{"compound": "Ti6PdAu", "space_group": "Pm-3", "method": "EAM (force field)", "G_VRH [GPa]": 17.45, "VRH Young's modulus [GPa]": 49.71, "C11 [GPa]": 205.1, "C12 [GPa]": 62.32, "C44 [GPa]": 2.85, "ν (Hill average)": 0.425}
{"compound": "GaAl2BAs4", "space_group": "P3m1", "method": "r2SCAN", "minimum optical phonon frequency ω_min at the Γ point (imaginary modes negative) [cm^-1]": 57.80, "average lattice thermal conductivity at 300 K [W/(m·K)]": 21.01, "lattice thermal conductivity κ⊥ (normal to c) at 300 K [W/(m·K)]": 22.77, "c-axis phonon thermal conductivity κph at T = 300 K [W/(m·K)]": 17.49, "κl,avg (300 K, no isotope scattering) [W/(m·K)]": 21.23}
{"compound": "Cu2ZnSiSe2Te2", "space_group": "Fmm2", "method": "LDA", "V/N [Å³/atom]": 23.0}
{"compound": "Sr2SnSi2", "space_group": "P2/m", "method": "PBEsol", "computed band gap [eV]": 0.00}
{"compound": "Al5As3O3", "space_group": "Pmm2", "method": "SOGGA", "ΔHf [eV/atom]": -1.27}
{"compound": "WMoS3Se", "space_group": "P3m1", "system": "uniaxial ε_[0001] = +3.6%, ε⊥ = 0", "method": "HSE06+D3(BJ)", "computed band gap [eV]": 1.23}
{"compound": "NbBSe", "space_group": "R-3m", "method": "r2SCAN+D3(BJ)-ATM", "V/N [Å³/atom]": 15.2}
{"compound": "K2PdCl3Br", "space_group": "Amm2", "method": "r2SCAN", "V/N [Å³/atom]": 30.3}
{"compound": "Al4AsSb3", "space_group": "P-4m2", "method": "PBEsol", "harmonic average of the effective mass of holes over crystal directions [m₀]": 0.181, "G_VRH [GPa]": 30.64, "VRH Young's modulus [GPa]": 78.07, "C11 [GPa]": 104.7, "C12 [GPa]": 25.27}
{"compound": "Sn2Si2CGe3", "space_group": "Amm2", "method": "PBEsol", "G_VRH [GPa]": 40.59, "VRH Young's modulus [GPa]": 102.9, "frequency of the highest optical mode at Γ in the computed cell [cm^-1]": 531.5, "ν (Hill average)": 0.268, "Vickers hardness (empirical model) [GPa]": 6.129, "speed of sound (longitudinal, polycrystalline) [km/s]": 5.052}
{"compound": "NbVCo10", "space_group": "C2/m", "method": "r2SCAN", "remark": "doubtful", "average distance between V and its 12 nearest neighbours [Å]": 2.540, "average distance between Nb and its 12 nearest neighbours [Å]": 2.572}
{"compound": "Cd2PtAg", "space_group": "P4/mmm", "method": "HISS+SOC", "electronic DOS in a window of about ±0.2 eV centered on the Fermi energy [states/eV per atom]": 0.251}